r2SCAN predicts that the (100) face of MgZn$_2$S$_3$ (Cmc2$_1$) has an ionization energy of 6.8 eV.